monoclinic Tl2CuNpCl8 in #10 | r²SCAN+rVV10 | magnetic moment per atom 0.00 μB per atom
hexagonal CoS in #176 | DFT (r2SCAN) | magnetic moment per atom 0.00 μB per atom
monoclinic YMnO3 in #11 | r²SCAN+U | magnetic moment per atom 0.00 μB per atom [expt.: YMnO3 (hexagonal, P63cm): saturation moment per atom = 0.04 μB (in a saturating field, average per Mn over oxygen-deficient strained film on Al2O3 with coexisting ferromagnetic and antiferromagnetic regions, SQUID magnetometry)]
ZrTi2ZnC in P4/mmm | DFT (r2SCAN) | magnetic moment per atom 0.00 μB per atom
hexagonal MgNb4S8 in #194 | DFT (r2SCAN) | magnetic moment per atom 0.00 μB per atom
tetragonal Gd2Sc2Ge2C in #139 | DFT (r2SCAN) | magnetic moment per atom 0.00 μB per atom
trigonal TlMgNpBr6 in #163 | r²SCAN+U | magnetic moment per atom 0.44 μB per atom
rhombohedral Ra4CaMn2MoO12 in #160 | r²SCAN+U | magnetic moment per atom 0.00 μB per atom
tetragonal La5GaAl2 in #140 | DFT (r2SCAN) | magnetic moment per atom 0.01 μB per atom
monoclinic Cu2AsPO7 in #8 | DFT (r2SCAN) | magnetic moment per atom 0.00 μB per atom
K3YbAt6 in C2 | r²SCAN+rVV10 | magnetic moment per atom 0.09 μB per atom
trigonal EuCrPoO6 in #163 | DFT (r2SCAN) | magnetic moment per atom 0.00 μB per atom